[PET-OMat-S (machine-learned potential)] Ti2FeIr2PdZn2 (space group P-4m2): volume = 14.0 Å³ per atom
[DFT-HSE06] AuAg (space group I41/amd), started as Fddd: volume = 17.6 Å³ per atom
[r2SCAN+rVV10] OsP4 (space group C2221): volume = 15.5 Å³ per atom
[DFT-HSE06] Cu₅Ge (space group R32, No. 155), -0.75% strain applied along the [112̄0] axis: volume = 12.4 Å³ per atom